First-principles data

| crystal | system | method | d_min(Cu–Cu) [Å] | longest Cu–Cu bond [Å] | interatomic distance of the Cu-N bond (substrate to adsorbate) [Å] |
|---|---|---|---|---|---|
| pristine copper (100) substrate | surface Cu atom (bonded to 8 Cu, and to N of the adsorbate; 0.3 Å above the adsorbate-free surface's top heavy atom) beside intact adsorbed SiMe3(NMe2), θ = 0.99 nm⁻² | r2SCAN+rVV10 | 2.54 | 2.65 | 2.27 |